Formula	Space group	System	Theory	Remark	Result	measured
MgHfAs2 (magnesium hafnium arsenide)	#166	-	r²SCAN	-	DOS within ~0.2 eV of E_F 0.149 states/eV per atom	-
Gd3GaO (gadolinium gallium oxide)	#21	-	r²SCAN	-	DOS within ~0.4 eV of E_F 0.538 states/eV per atom; highest spin magnetic moment among all atomic sites 7.091 μB	-
HfPdSi	P-62m	(10-10) surface, 7.6 Å film	HSE	doubtful: it includes the strain energy of another functional's geometry	surface energy γ 2.1 J/m²	-
copper germanate (CuGeO3)	#12	2D form, 2 layers	HSE06+D3	not the ground state	mean nearest-neighbour distance 1.793 Å; vertical distance between the top and bottom atoms 13.37 Å; average interlayer spacing 7.160 Å	-
Y2Au2Pb intermetallic	#136	(100) surface plane, 4.0 Å film	HSE	doubtful: it includes the strain energy of another functional's geometry	surface energy γ 1.1 J/m²	-
TiMo3Ga2C2 (titanium molybdenum gallium carbide)	#156	neutral Ga-on-Mo antisite (Ga(Mo)) (site 3 of 3), 32-atom cell	HSE	-	DOS within ~0.4 eV of E_F 0.345 states/eV per atom	-
Pd3CuSe6 (palladium copper selenide)	#146	Fe substituting for Pd (Fe(Pd)) (site 1 of 3), 1 in 12	BEEF-vdW	-	DOS within ~0.4 eV of E_F 0.550 states/eV per atom	-
Hf3PtS4Te4	#10	2D form, 2 layers	HSE03	-	electron work function 4.9 eV	-
CuAl5	P4/mmm	(101) surface, 5.4 Å film	HISS	-	calculated band gap E_g 0.0 eV	-
In2TeSe	P-3m1	sheet, 1 layer	HSE12s	doubtful	electron affinity (EA) 4.0 eV	-
Ga2SiSe	#122	-	MS-PBEl	-	average volume per atom 24 Å³/atom	-
CrIr5 intermetallic	#65	Mo substituting for Cr (Mo(Cr)), 1 in 6	GGA-PBEsol	-	DOS within ~0.4 eV of E_F 0.850 states/eV per atom; DOS spin polarization near E_F 13.78 %; net μ_spin per cell 3.914 μB; highest spin magnetic moment among all atomic sites 1.139 μB	-
Ti4VBi2 intermetallic	#140	-	HSE	doubtful: it includes the strain energy of another functional's geometry	E_f -0.2 eV per atom	-
Sr3SeTe2(001) surface	#71	13.8 Å film	optB88-vdW	-	electron affinity (EA) 2.4 eV	-
IrRh3Cu3 intermetallic	#176	-	r²SCAN	-	DOS within ~0.4 eV of E_F 0.987 states/eV per atom	-
LuH2O2Cl(010) surface	#11	6.9 Å film	SCAN+rVV10	-	IP 7.5 eV	-
scandium vanadate (ScVO4)	#15	Ru substituting for vanadium (Ru(V)), 1 in 4	HSE	-	calculated highest occupied to lowest unoccupied eigenvalue gap 1.910 eV; net μ_spin per cell 1 μB; highest spin magnetic moment among all atomic sites 0.661 μB	-
SrCa3Pd4Cu2Ge6	#8	-	GGA-PBEsol	-	E_f -0.6 eV per atom	-
Ti6CuTe2 (titanium copper telluride)	#189	-	GGA-PBEsol	-	calculated band gap E_g 0.0 eV	-
Ca3Mg2Ag intermetallic	#123	(110) surface plane, 5.2 Å film	r²SCAN	-	DOS within ~0.2 eV of E_F 0.736 states/eV per atom	-
BaSi2	P6/mmm	-	r²SCAN	-	DOS within ~0.2 eV of E_F 0.583 states/eV per atom; ⟨v_F⟩ 5.864 10⁵ m/s	-
Zr4CoNi3	Pmm2	W substituting for Zr (next to 4 Co and 3 Ni), 1 in 16	HSE	doubtful: it includes the strain energy of another functional's geometry	substitution energy 1.4 eV	-
MoIr2 intermetallic	-	thin film exposing the (001) face, about 11 Å thick ({0001} on the underlying hexagonal axes), with Co for the outermost Ir	GGA-PBEsol	-	net spin moment 0.3 μB/atom	-
thorium(IV) nitride (Th3N4)	#166	neutral N self-interstitial (N(i)), 28-atom cell	r²SCAN	-	net μ_spin per cell 1 μB; highest spin magnetic moment among all atomic sites 0.151 μB	-
6R-tantalum diselenide	-	-	r2SCAN+rVV10	-	cell parameter a 3.469 Å; lattice constant c 38.01 Å	a = 3.456 Å (6R)
CsCl-type iron monosilicide	-	Sn substituting for Si (Sn(Si)), 1 in 16	GGA-PBEsol	-	substitution energy 3.1 eV	-
MgCdAgInS4	Cm	-	GGA-PBEsol	-	E_f -0.7 eV per atom	-
HfZr2SiC4	#156	-	GGA-PBEsol	-	E_f -0.1 eV per atom	-
Ba2CdAsBi	Cmc21	-	r²SCAN	doubtful: the gap is so narrow that the bands may be inverted	hole effective mass (harmonic mean over directions) 0.208 m₀	-
Gd2SCl4(001) surface	#15	10.3 Å film	r²SCAN	-	calculated band gap E_g 2.9 eV	-
Mo2Ir3Co3 intermetallic	#6	neutral Co-on-Ir antisite (Co(Ir)) (site 1 of 3), 32-atom cell, from the pure elements	GGA-PBEsol	-	energy of formation 0.5 eV	-
YTlSSe	#186	-	SevenNet-0 (machine-learned potential)	-	E_f -1.5 eV per atom	-